Q: What does r2SCAN+rVV10 give for an adsorbed niobium cluster of 5 atoms on single-layer WSe2 (unreacted with the surface) (remark: this method missed its lab check; the program warned about an electronic state)?
A: The energy of the heaped or upright form less the flat-lying form is -1.65 eV.

Q: What does harmonic transition-state theory on optB88-vdW//rev-vdW-DF2 give for CH3OH* dissociation to CH3O* + H* on CH2CHCH2/Mo(110) with 2.7 CH2CHCH2 species/nm² (1.12 nm² cell) (remark: the same calculation in rev-vdW-DF2 missed its lab check on clean surfaces' barriers)?
A: The log10 of the forward rate constant in s⁻¹ at 200 °C is 11.6, the log10 of the forward rate constant in s⁻¹ at 300 °C is 11.8, the log10 of the forward rate constant in s⁻¹ at 400 °C is 12.0 and the log10(k_rev/s⁻¹) at 300 °C, per site at unit coverages is -2.3.

Task: estimate the r2SCAN with semicore states result for an O atom (bonded to 2 In and 2 Ga at 1.87 to 2.34 Å) in amorphous InGaZnO4 of low density (5.53 g/cm³) (defect-free, quenched sample 2) (remark: such values missed their lab check; a learned potential made the glass).
Answer: C_Q (e²qQ/h) of ¹⁷O 2.91 MHz

Q: What does HSE06 ΔSCF on r2SCAN+rVV10 geometries give for an O atom (in C7H7O; bonded to C, and to Si of the surface) of reacted benzaldehyde (turned into C7H7O (with H from the slab, on Si)) on Si(100)-(2×1) with two H atoms per dimer, one at each end (coverage 0.85 per nm²) (remark: its lab check passed, but had no case like this; other products may be lower)?
A: The O 1s BE (vs. E_vac of the adsorbate-free surface, one-point calibration to experiment) is 536.24 eV.

Task: estimate the scalar-relativistic ωB97M-V result for an isolated neutral Y–Pt atom pair (lowest electronic state found, relative to the separate atoms) (remark: not checked against measurements).
Answer: interatomic potential energy U(r) at r = 0.35 Å 10269.5 eV, interatomic potential energy U(r) at r = 0.4 Å 7069.5 eV, interatomic potential energy U(r) at r = 0.45 Å 4959.6 eV, interatomic potential energy U(r) at r = 0.5 Å 3512.3 eV, interatomic potential energy U(r) at r = 0.6 Å 1883.3 eV and interatomic potential energy U(r) at r = 0.7 Å 1090.2 eV

Q: What does RPBE on r2SCAN geometries give for W-site Zr in amorphous W2N (mean over sites) (remark: not checked against measurements; a learned potential made the glass; some hops end in hardly any well; some hops don't start from their lowest state; sites were chosen for an easy hop of the host's atom)?
A: The Em into a neighbouring V_W is 0.70 eV.

Q: What does DD-RSH-CAM give for a Sb-on-Al substitution in CuAu-ordered Ga0.5Al0.5As (an ordered alloy)?
A: The zero-phonon line for electron capture in charge state +2 is 1.04 eV, the Franck–Condon relaxation energy on electron trapping by the +2 charge state is 0.22 eV, the mean energy of the phonons coupled to electron capture by a center of charge +2 is 28 meV, the lower bound on the Huang–Rhys factor S for electron capture in charge state +2 is 7.7, the classical barrier height Eb for radiationless electron capture at defect charge +2 is 0.79 eV and the peak emission energy Eem for electron capture at charge +2 (if radiative) is 0.83 eV.

Task: estimate the HSE06 (relaxed in HSE06) result for the O-site Cl dopant in amorphous InGaZnO (In/Ga/Zn = 4/2/3) (at an O site originally bonded to In at 2.10 Å, In at 2.11 Å, In at 2.18 Å, Fermi level at the conduction band minimum, against ½Cl2 and ½O2) (remark: a learned potential made the glass; not checked against measurements; one site in one model; may include the glass's own relaxation).
Answer: E_form, charge state +1 0.94 eV

Task: estimate the r2SCAN ΔSCF on r2SCAN+rVV10 geometries result for a surface Ni atom (bonded to 4 Si, and to Cl of the adsorbate; 0.1 Å above the adsorbate-free surface's top heavy atom; one of 2 alike) beside intact adsorbed SiHCl3 on pristine (010) facet of Pnma NiSi (smallest lattice constant b) (coverage 0.89 per nm²) (remark: its lab check passed, but had no case like this; the thin slab distorts; the surface is metastable, as it has a lower form; its calibration, in a metal, may not carry over; at best metastable, as a reacted form is lower).
Answer: binding energy Eb of the nickel 2p3/2 level with respect to the Fermi energy after calibration to one experimental line 852.88 eV

Task: estimate the r2SCAN+rVV10 result for a free-standing (110) slab of tetragonal (P42/nmc) ZrO2 with 8 cation layers (indexed on a 3.6 × 3.6 × 5.2 Å cell, bare) (remark: not checked against measurements; it may have no barrier to the lower form; only metastable; the k-mesh can miss a band edge).
Answer: electron affinity from the bulk CBM, averaged over both surfaces 3.55 eV

Task: estimate the ωB97M-V//ωB97X-D3(BJ) result for the gas-phase dissociative ionization e⁻ + GaCl3(NH3) → GaCl2(NH3) + Cl⁺ + 2 e⁻ (remark: not checked against measurements).
Answer: reaction threshold energy from thermochemistry at 0 K 17.47 eV

Q: What does DFT-PBEsol give for the band of the torsion of CH3 bonded to C (one mode per cell) at the reacting site after the step O-H* + Mo(NtBu)2(NMe2)2 → O-Mo(NtBu)2(NMe2)* + HNMe2 on α-cristobalite SiO2(101) with 4.9 single silanols per nm² (1.6 nm² cell) (remark: not checked against measurements; the product may have lower forms; rough, from few k-points)?
A: The IR intensity per cell summed over both in-plane directions is 6.8 km/mol.